| Formula | Space group | Theory | Result |
|---|---|---|---|
| CCr2La2Si2 | I4/mmm | r2SCAN+rVV10 | nearest neighbours (Cr–C) 2.00 Å; nearest neighbours (Cr–Si) 2.53 Å; nearest neighbours (La–C) 2.70 Å |
| Sr3Ge2N2 | P21/m | r²SCAN | nearest neighbours (Ge–N) 1.87 Å; nearest neighbours (Ge–Ge) 2.45 Å; nearest neighbours (Sr–N) 2.51 Å |
| NiAs-type iron monoantimonide | - | r²SCAN | nearest neighbours (Fe–Fe) 2.55 Å; nearest neighbours (Fe–Sb) 2.68 Å |
| ReS4Tc | P-1 | r2SCAN+rVV10 | nearest neighbours (Tc–S) 2.30 Å; nearest neighbours (Re–S) 2.33 Å |
| CN2Ti3 | Immm | r²SCAN | nearest neighbours (Ti–C) 2.12 Å; nearest neighbours (Ti–N) 2.13 Å |
| C14H14Cl2N4Pb | P2/c | r2SCAN+rVV10 | nearest neighbours (C–H) 1.08 Å; nearest neighbours (C–N) 1.30 Å; nearest neighbours (C–C) 1.38 Å; nearest neighbours (H–Cl) 2.56 Å; nearest neighbours (Pb–N) 2.66 Å |
| CrFeP | Pnma | r²SCAN | nearest neighbours (Fe–P) 2.19 Å; nearest neighbours (Cr–P) 2.46 Å |
| Fe2La3O10 | C2/m | r²SCAN | nearest neighbours (Fe–O) 1.81 Å; nearest neighbours (La–O) 2.38 Å |
| NbO33Ta12 | C2 | r²SCAN | nearest neighbours (Ta–O) 1.83 Å; nearest neighbours (Nb–O) 1.84 Å |
| CaRhB | P4/nmm | r2SCAN+rVV10 | nearest neighbours (Rh–B) 2.12 Å; nearest neighbours (Ca–Rh) 3.04 Å |
| NaTl2TaS4 | Pmn21 | r2SCAN+rVV10 | nearest neighbours (Ta–S) 2.27 Å; nearest neighbours (Na–S) 2.73 Å; nearest neighbours (Tl–S) 2.86 Å |
| cubic pyrochlore calcium pyrotantalate | - | r²SCAN | nearest neighbours (Ta–O) 1.97 Å; nearest neighbours (Ca–O) 2.26 Å |